r²SCAN+rVV10 predicts that a single Mn adatom on the Al(100) surface has a closest Al separation at the energetically most favourable adsorption site of 2.56 Å, a zad − z_top(clean) at the lowest-energy site of 1.38 Å and an absolute value of the Hirshfeld-projected spin moment on the adatom, most stable site of 4.14 Bohr magnetons.